DFT results

LDA predicts that the (010) Ca1 Cu1 In2 surface (space group #63) (5.3-Å-thick slab) (remark: doubtful) has a work function Φ of 2.91 eV.